First-principles data

| Crystal | Space group | Theory | Result |
|---|---|---|---|
| LiRe$_{2}$Al | P4mm, tetragonal | DFT (PBEsol) | theoretical density 12.25 g/cm3; E$_{hull}$ (compound itself excluded from the hull) 128 meV/atom; N(E$_{F}$) 0.35 per eV per atom |
| Na$_{2}$(BH$_{4}$)Cl | P4/nbm, tetragonal | r2SCAN+rVV10 | theoretical density 1.69 g/cm3; E$_{hull}$ (compound itself excluded from the hull) 0 meV/atom; cohesive energy E$_{c}$ 3.23 eV/atom |
| PdCr$_{2}$O$_{6}$ | P2/m, monoclinic | r2SCAN meta-GGA | theoretical density 5.80 g/cm3; cohesive energy E$_{c}$ 4.71 eV/atom; N(E$_{F}$) 0.207 per eV per atom |
| Zr$_{4}$Cd$_{2}$GaN$_{2}$ | R3m, rhombohedral | r2SCAN meta-GGA | theoretical density 7.31 g/cm3; E$_{hull}$ (compound itself excluded from the hull) 69 meV/atom; cohesive energy E$_{c}$ 5.17 eV/atom; N(E$_{F}$) 0.37 per eV per atom |
| LaAsS | Pnma | r2SCAN meta-GGA | theoretical density 5.67 g/cm3; E$_{hull}$ (compound itself excluded from the hull) -90 meV/atom; cohesive energy E$_{c}$ 5.15 eV/atom; N(E$_{F}$) 0.00 per eV per atom |
| Fe$_{5}$Co$_{6}$Si | Immm, orthorhombic | r2SCAN meta-GGA | theoretical density 8.09 g/cm3; E$_{hull}$ (compound itself excluded from the hull) 13 meV/atom; cohesive energy E$_{c}$ 4.97 eV/atom; N(E$_{F}$) 0.29 per eV per atom |
| KB$_{4}$C$_{2}$N$_{3}$ | Amm2, orthorhombic | r2SCAN meta-GGA | theoretical density 1.81 g/cm3; E$_{hull}$ (compound itself excluded from the hull) 9 meV/atom; cohesive energy E$_{c}$ 6.44 eV/atom |
| La$_{4}$Cu$_{2}$Ga$_{2}$Si$_{2}$BrF | R3m, rhombohedral | r2SCAN+rVV10 | theoretical density 5.92 g/cm3; E$_{hull}$ (compound itself excluded from the hull) 31 meV/atom; N(E$_{F}$) 0.48 per eV per atom |
| B$_{4}$AsP$_{3}$ | Pmn2$_{1}$, orthorhombic | r2SCAN meta-GGA | theoretical density 3.61 g/cm3; E$_{hull}$ (compound itself excluded from the hull) 23 meV/atom; cohesive energy E$_{c}$ 5.10 eV/atom |
| Ni3Ga2Ge | P-6m2 | r2SCAN meta-GGA | theoretical density 7.77 g/cm3; cohesive energy E$_{c}$ 4.29 eV/atom; N(E$_{F}$) 0.498 per eV per atom |
| KCaVO$_{4}$ | Pnma, orthorhombic | r2SCAN meta-GGA | theoretical density 3.22 g/cm3; cohesive energy E$_{c}$ 5.56 eV/atom |
| Sr$_{3}$Mn$_{2}$O$_{8}$ | R$\bar{3}$m, rhombohedral | r2SCAN meta-GGA | theoretical density 4.67 g/cm3; E$_{hull}$ (compound itself excluded from the hull) -30 meV/atom; cohesive energy E$_{c}$ 5.20 eV/atom |